{"compound": "tetragonal Al₄CoSc₂Ge₂", "space_group": "I4/mmm, No. 139", "system": "substitutional In on the Ge site (InGe), substituted fraction x = 1/8", "method": "vdW-DF3-opt1", "density of states within about 0.4 eV of the Fermi level [states/eV per atom]": 0.323}
{"compound": "trigonal ordered AlP₀.₂₅As₀.₇₅", "space_group": "P3m1, No. 156", "method": "DFT (PBEsol)", "computed band gap [eV]": 1.57}
{"compound": "hexagonal cadmium sulphide", "system": "substitutional Ti on the Cd site (TiCd), dopant: Ti, 12.5%", "method": "DFT (PBEsol)", "remark": "doubtful: the moment doesn't fit the electron count, so bands are partly filled on this k-mesh", "net spin moment of the cell [μB]": 1.833, "largest spin moment on one atom [μB]": 1.212}
{"compound": "Al4N2PAs", "space_group": "P3m1", "system": "(11-20) surface, 5.3 Å film", "method": "HLE17", "electron affinity [eV]": 4.34}
{"compound": "(110) tetragonal GaMn₄Hf₅ surface", "space_group": "P4/mmm, No. 123", "system": "6.7 Å thick layer", "method": "r2SCAN meta-GGA", "density of states within about 0.2 eV of the Fermi level [states/eV per atom]": 0.869, "spin polarisation near the Fermi level [%]": -40.78, "largest spin moment on one atom [μB]": 3.564}
{"compound": "MgAl2O4", "space_group": "I41/amd", "system": "Cr substituting for Mg, 1 in 4", "method": "DD-r2SCANH", "net spin moment of the cell [μB]": 4, "largest spin moment on one atom [μB]": 3.748}
{"compound": "monoclinic LaBa₃O₄", "space_group": "C2/m, No. 12", "method": "DFT (PBEsol)", "density of states within about 0.4 eV of the Fermi level [states/eV per atom]": 0.231}
{"compound": "(001) tetragonal ordered Sr₀.₈Ca₀.₂O surface", "space_group": "I4/m, No. 87", "system": "10.1 Å thick layer", "method": "DFT (PBEsol)", "ionization potential [eV]": 3.68}
{"compound": "ReMoS₄", "system": "neutral Mo on the Re site (MoRe) (site 2 of 2) in a sheet, 36 atoms/cell", "method": "r2SCAN+SOC", "remark": "doubtful: a missing or small moment may come from starting with too little spin, or none", "computed widest gap near the Fermi level [eV]": 0.662, "computed gap between filled and empty levels [eV]": 0.000}
{"compound": "orthorhombic Ni₂PtCo₃Fe₆", "space_group": "Imm2, No. 44", "system": "neutral Pt on the Co site (PtCo) (site 3 of 3), 36 atoms/cell", "method": "DFT (PBEsol)", "mean outward shift of the defect site's first shell of neighbours [Å]": 0.056, "largest shift of a host atom [Å]": 0.089}
{"compound": "YbRh2", "space_group": "Fd-3m", "method": "OFR2", "remark": "4f moments left out", "density of states within about 0.4 eV of the Fermi level [states/eV per atom]": 1.020, "largest spin moment on one atom [μB]": 0.000}
{"compound": "CrB-type ZrAl", "space_group": "Cmcm", "system": "Na substituting for Zr, 1 in 12", "method": "optB88-vdW", "remark": "doubtful: it includes the strain energy of another functional's geometry", "substitution energy [eV]": 2.15}
{"compound": "trigonal NiPd₄Co₅", "space_group": "P3m1, No. 156", "method": "BEEF-vdW", "density of states within about 0.4 eV of the Fermi level [states/eV per atom]": 1.097, "spin polarisation near the Fermi level [%]": -70.04, "largest spin moment on one atom [μB]": 1.976}
{"compound": "monoclinic Ge₂Mg₂SeS₂Te", "space_group": "Cm, No. 8", "method": "r2SCAN meta-GGA", "volume [Å³ per atom]": 22.1}
{"compound": "trigonal Cd₅MgS₅Se", "space_group": "P3m1, No. 156", "system": "substitutional Sb on the Se site (SbSe), substituted fraction x = 1/4", "method": "DSH", "remark": "doubtful: the k-mesh, or the interpolation on it, may be too coarse", "computed widest gap near the Fermi level [eV]": 0.745, "net spin moment of the cell [μB]": 0.000, "largest spin moment on one atom [μB]": 0.000}
{"compound": "monoclinic ordered AlP₀.₄As₀.₆", "space_group": "C2, No. 5", "method": "DFT (PBEsol)", "longitudinal speed of sound in a polycrystal [km/s]": 6.462, "transverse speed of sound in a polycrystal [km/s]": 3.617, "elastic Debye temperature [K]": 428.8}
{"compound": "(001) monoclinic Bi₂In₃Ca surface", "space_group": "C2/c, No. 15", "system": "4.5 Å thick layer", "method": "DFT (PBEsol)", "mean distance to the nearest neighbour [Å]": 3.068, "distance between the film's outermost nuclei [Å]": 3.199, "shortest distance between two atoms [Å]": 3.043}
{"compound": "orthorhombic AlFeSc", "space_group": "Amm2, No. 38", "system": "neutral vacant Sc site (VSc) (next to 5 Al, 7 Fe and 4 Sc), 36 atoms/cell", "method": "r2SCAN+rVV10", "density of states within about 0.4 eV of the Fermi level [states/eV per atom]": 0.671, "spin polarisation near the Fermi level [%]": -31.36, "net spin moment of the cell [μB]": 21.71, "largest spin moment on one atom [μB]": 2.590}
{"compound": "rhombohedral zinc germanate", "space_group": "R3̄, No. 148", "system": "substitutional Cu on the Zn site (CuZn) (site 1 of 2), substituted fraction x = 1/12", "method": "DFT (PBEsol)", "substitution energy [eV]": 2.65}
{"compound": "CrIr5", "space_group": "P4/mmm", "method": "r2SCAN meta-GGA", "density of states within about 0.2 eV of the Fermi level [states/eV per atom]": 0.878}
{"compound": "CuInTe2", "space_group": "Pmn21", "method": "DFT (PBEsol)", "density of states within about 0.4 eV of the Fermi level [states/eV per atom]": 0.132}
{"compound": "tetragonal AgLa₄Mg₃", "space_group": "P4/mmm, No. 123", "system": "neutral La on the Mg site (LaMg) (14-fold site), 32 atoms/cell", "method": "DFT (PBEsol)", "density of states within about 0.4 eV of the Fermi level [states/eV per atom]": 1.065}
{"compound": "tetragonal RuWTaTi", "space_group": "P4mm, No. 99", "method": "DFT (PBEsol)", "elastic constant C13 [GPa]": 159.5, "elastic constant C33 [GPa]": 402.2, "elastic constant C44 [GPa]": 94.00, "Poisson's ratio (Hill average)": 0.321, "longitudinal speed of sound in a polycrystal [km/s]": 5.209, "transverse speed of sound in a polycrystal [km/s]": 2.676}
{"compound": "RhPt5", "space_group": "P4/mmm", "system": "(110) surface, 5.8 Å film", "method": "r2SCAN+SOC", "remark": "doubtful: it includes the strain energy of another functional's geometry", "surface energy [J/m²]": 2.13}
{"compound": "KGaH2", "space_group": "Cmcm", "system": "(001) surface, 13.5 Å film", "method": "DFT-LDA", "computed band gap [eV]": 0.28}
{"compound": "monoclinic Ni₂Pt₇Ir", "space_group": "Cm, No. 8", "method": "SOGGA", "spin polarisation near the Fermi level [%]": -16.08, "largest spin moment on one atom [μB]": 0.710}
{"compound": "namansilite (MnNaSi₂O₆)", "system": "(110) face, 12.6 Å thick layer", "method": "HSE06 hybrid DFT", "computed band gap [eV]": 2.37}
{"compound": "HT-TiPtGe", "space_group": "Pnma", "system": "(010) surface, 3.9 Å film", "method": "DFT (PBEsol)", "density of states within about 0.2 eV of the Fermi level [states/eV per atom]": 1.033}
{"compound": "Mn2AlSi", "space_group": "P4/mmm", "system": "(110) surface, 8.1 Å film", "method": "r2SCAN+rVV10", "work function [eV]": 4.71}
{"compound": "monoclinic LaTeO₄F", "space_group": "C2/m, No. 12", "method": "HSE06 hybrid DFT", "formation energy [eV per atom]": -2.17}
{"compound": "tetragonal Pd₉Nb₂Y", "space_group": "P4/mmm, No. 123", "system": "neutral Nb on the Pd site (NbPd) (site 3 of 4), vs. pure elements, 24 atoms/cell", "method": "r2SCAN+D3(BJ)", "formation energy [eV]": -0.01}
{"compound": "tetragonal InCu₆O₈", "space_group": "I4/mmm, No. 139", "system": "substitutional P on the O site (PO), substituted fraction x = 1/16", "method": "r2SCAN meta-GGA", "lattice constant a [Å]": 6.539, "lattice constant c [Å]": 9.287, "mean distance from the doped site to its 3 nearest neighbours [Å]": 2.123, "change in volume per atom [%]": 4.334}